Calculations on a sheet of In6Ga2Se6TeS with r²SCAN (remark: doubtful) yield an E<sub>vac</sub> − E<sub>CBM</sub> of 4.15 eV.

With optB88-vdW, we obtain for a nanosheet of ordered W<sub>0.5</sub>Mo<sub>0.5</sub>Se<sub>2</sub> (space group Pmma, #51) (thickness of 3 layers) an E<sub>vac</sub> − E<sub>CBM</sub> of 4.13 eV.

With r²SCAN, we obtain for HfNbC<sub>2</sub> (space group R-3m, #166) a length of lattice vector a of 3.215 Å and a cell length c of 15.80 Å.

With PBEsol+D3, we obtain for a sheet of rhombohedral BiI3 (space group R-3) (2 layers) an E<sub>vac</sub> − E<sub>CBM</sub> of 4.02 eV.